DFT results

When a neutral vacancy on the Cu sublattice (next to 10 Cu and 2 Ni) in NiCu3 (Cmmm) (32-atom simulation cell) is calculated with PBE, the density of states within about 0.4 eV of the Fermi energy is 0.574 states/eV per atom.
When a Ge substitutional on Sb in InSb (indium antimonide) (1 of 16 replaced) is calculated with SevenNet-l3i5 (machine-learned potential), the substitution energy is 0.41 eV.
We ran PBE on a neutral Ga vacancy (site 3 of 3) in In2Ga3AlP6 (P1) (24-atom cell, from the pure elements) (remark: doubtful) and found that its formation energy is 4.05 eV.
We ran EAM (force field) on a (100)-oriented surface of WMo (C2/m) (slab thickness = 4.4 Å) and found that its surface energy γ is 2.36 J m-2.